{"compound": "Ta4N3", "space_group": "I4/mmm, tetragonal", "system": "C bound to the N vacancy, most stable of the nonequivalent N vacancy sites, C neighboring 6 Ta", "method": "r2SCAN", "energy quantum of the softest of the three localised carbon vibrations with the host held fixed [meV]": 84, "intermediate ħω of the three localized C modes in a rigid host lattice [meV]": 86, "highest of the three localised-mode energies of carbon (frozen host) [meV]": 86}